crystal	case	theory	remark	result
a-Si$_3$N$_4$ with 4.3 NH$_2$/nm² and 4.3 NH/nm²	reaction C3H7Cl2Si* + H2 → C3H8Cl2Si + H* at a full inhibitor layer of trichloro(propyl)silane (bound by Si(nPr)Cl3 + H* → SiC3H7Cl2* + HCl; 2.6 per nm²), 1.16 nm² periodic slab, gas held at 10 Pa	transition-state theory on r2SCAN+rVV10	this method missed its lab check on layers' densities and losses; a higher saddle may lie on the way; its edge-sharing tetrahedra may be unusually reactive; one patch of a glass that a learned potential made; the loss may only thin the layer; the slab has a lower form	log10 of the net rate per site in s⁻¹, ignoring competing reactions (150 °C) -21.7; log10 of the net rate per site in s⁻¹, ignoring competing reactions (250 °C) -17.1; log10 of the net rate per site in s⁻¹, ignoring competing reactions (350 °C) -14.0; log10 of the net rate per site in s⁻¹, ignoring competing reactions (450 °C) -11.7
amorphous SiO$_2$ with a methylated surface, used as a model of SiOCH, having 2.8 Si-CH$_3$ and 1.4 OH per square nanometer	reaction OH* + Si(nBu)(OH)3 → C4H11O3Si* + H2O (Si(nBu)(OH)3 = butyltrihydroxysilane), 1.45 nm² periodic slab, gas held at 10 Pa	transition-state theory on r2SCAN+rVV10	this method missed its lab check on sticking probabilities; one patch of a glass that a learned potential made; the slab may have a lower form; with estimated vibrations	log10 of the net rate per site in s⁻¹, ignoring competing reactions (150 °C) -7.0; log10 of the net rate per site in s⁻¹, ignoring competing reactions (250 °C) -6.3; log10 of the net rate per site in s⁻¹, ignoring competing reactions (350 °C) -5.8; log10 of the net rate per site in s⁻¹, ignoring competing reactions (450 °C) -5.4
bare tungsten(110)	reaction HfCp(NMe2)3 → Hf(C5H5)(NMe2)2* + NMe2* (HfCp(NMe2)3 = (cyclopentadienyl)tris(dimethylamido)hafnium) at a full inhibitor layer of pyridine (bound by pyridine → C5H4N* + ½ H2; 4.7 per nm²), 1.48 nm² periodic slab, gas held at 10 Pa	transition-state theory on optB88-vdW//r2SCAN+rVV10	not checked against measurements; from a constrained structure, not a true saddle; the final products' energy is unknown; with estimated vibrations	log10 of the net rate per site in s⁻¹, ignoring competing reactions (150 °C) -66.6; log10 of the net rate per site in s⁻¹, ignoring competing reactions (250 °C) -55.2; log10 of the net rate per site in s⁻¹, ignoring competing reactions (350 °C) -47.5
amorphous Al$_2$O$_3$ with 7.2 OH per 100 Å² of surface	reaction OH* + PhSH → SPh* + H2O (PhSH = benzenethiol), 1.11 nm² periodic slab, gas held at 10 Pa	transition-state theory on optB88-vdW//r2SCAN+rVV10	r2SCAN+rVV10 missed its lab check on sticking probabilities; a lower path may exist; one patch of a glass that a learned potential made; the slab has a lower form	log10 of the net rate per site in s⁻¹, ignoring competing reactions (150 °C) 0.1; log10 of the net rate per site in s⁻¹, ignoring competing reactions (250 °C) -0.3; log10 of the net rate per site in s⁻¹, ignoring competing reactions (350 °C) -0.6; log10 of the net rate per site in s⁻¹, ignoring competing reactions (450 °C) -0.8